We ran r2SCAN with spin-orbit coupling on Li3SnSb3Te7 (R3) and found that its valley splitting of the valence edge in r2SCAN is 33 meV.

We ran r2SCAN with spin-orbit coupling on the sodium mercury iodide Na2HgI4 (P-4m2) and found that its valley splitting of the valence edge in r2SCAN is 0.000 meV.

We ran r2SCAN with spin-orbit coupling on AgLuPo2 (P3m1) and found that its valley splitting of the valence edge in r2SCAN is 0.000 meV.

When Bi3Te2Cl5 (P3) is calculated with r2SCAN with spin-orbit coupling, the valley splitting of the valence edge in r2SCAN is 0.000 meV.

We ran r2SCAN with spin-orbit coupling on InSeCl (Cm) and found that its valley splitting of the valence edge in r2SCAN is 37 meV.

We ran r2SCAN with spin-orbit coupling on SbSCl (Pm) and found that its valley splitting of the valence edge in r2SCAN is 0.000 meV.

When the lead cadmium hafnium oxide PbCdHf2O6 (R3) is calculated with r2SCAN with spin-orbit coupling, the valley splitting of the valence edge in r2SCAN is 3 meV.

When BiPbO2Cl (I4mm) is calculated with r2SCAN with spin-orbit coupling, the valley splitting of the valence edge in r2SCAN is 8 meV.